Simulation summary

Within r2SCAN+D3(BJ), orthorhombic BrI (Cmcm) (-2% isotropic strain within the (001) plane) (remark: doubtful) is found to have a harmonic average of the effective mass of holes over crystal directions of 1.370 m_0.
Within PBEsol+D3(BJ), rhombohedral COS (R3m) is found to have a harmonic average of the effective mass of holes over crystal directions of 4.309 m_0.
cubic Sr2AlNbO6 (strontium aluminum niobium oxide) (Fm-3m) ((111) in-plane biaxial strain of +2.25%, no out-of-plane cell relaxation) was studied in HISS (remark: doubtful: the result may have an error that comes from the set-up or the analysis), where its harmonic average of the effective mass of holes over crystal directions equals 1.196 m_0.
hexagonal BN (P-6m2) (+3% strain along [1-100], no Poisson relaxation) was studied in rev-vdW-DF2 (remark: doubtful), where its harmonic average of the effective mass of holes over crystal directions equals 1.333 m_0.
Within rVV10, monoclinic CH6N4O4 (P2_1/c) (under 2 GPa) (remark: doubtful) is found to have a harmonic average of the effective mass of holes over crystal directions of 2.223 m_0.
Within HLE16, K2CdSnCl6 (R3) is found to have a harmonic average of the effective mass of holes over crystal directions of 1.442 m_0.
Within r2SCAN+D3(BJ), monoclinic GeH3BCl5NSi (P2_1/m) is found to have a harmonic average of the effective mass of holes over crystal directions of 2.581 m_0.
monoclinic Y2O3 (C2/m) (+3% biaxial strain in the (010) plane) was studied in PBEsol, where its harmonic average of the effective mass of holes over crystal directions equals 1.295 m_0, its strain energy equals 18.75 meV atom⁻¹ and its mean in-plane stress (negative in compression) equals 7.521 GPa.